First-principles data

Formula & Case & Method & Remark & Result \\
\hline
vapor-phase reaction of Co(acac)2 with AlH$_{3}$ to form CoH(acac) and AlH$_{2}$(acac) & acac: acetylacetonate & PBE0-D3(BJ)//ωB97X-D3(BJ) & not checked against measurements & H(products) − H(reactants) at 298 K -68.9 kJ/mol \\
gas-phase reaction Hf(CH3)2Cp2 + B(OH)(OSiH3)2 → Hf(OB(OSiH3)2)(CH3)Cp2 + CH4 & second reactant: a molecular model of boron's hydroxyl; surface modeled: silica & PBE0-D3(BJ)//ωB97X-D3(BJ) & not checked against measurements & H(products) − H(reactants) at 298 K -179.9 kJ/mol \\
gas-phase reaction Al(N(CH3)2)2(Me-amd) → Al(CH3NC(CH2)NCH3)(N(CH3)2) + HN(CH3)2 & Me-amd: N,N'-dimethylacetamidinate & ωB97M(2)//PBE0-D3(BJ) & not checked against measurements & 298 K enthalpy of reaction 222.5 kJ/mol \\
the gas-phase ligand exchange SiCl(CH3)3 + SiH3N(CH3)2 → Si(CH3)3(N(CH3)2) + SiH3Cl & - & ωB97M-V//ωB97X-D3(BJ) & not checked against measurements & H(products) − H(reactants) at 298 K 15.5 kJ/mol; molar Gibbs energy change on reaction at 100 °C and a pressure of 1 bar 18.5 kJ/mol; molar Gibbs energy change on reaction at 200 °C and a pressure of 1 bar 19.7 kJ/mol; molar Gibbs energy change on reaction at 300 °C and a pressure of 1 bar 21.0 kJ/mol; molar Gibbs energy change on reaction at 400 °C and a pressure of 1 bar 22.4 kJ/mol \\